Simulation summary

## monoclinic RbLiCuAs in P2₁/m, #11, +2% biaxial strain in the (001) plane
r²SCAN results
hole mass (harmonic mean over directions): 0.462 m_e
energy relative to the unstrained cell: 2.885 meV/atom
mean in-plane stress, positive in tension: 0.910 GPa

## orthorhombic C₄H₆O₂ in Fdd2, #43, at 4 GPa
r²SCAN results
remark: doubtful
hole mass (harmonic mean over directions): 3.494 m_e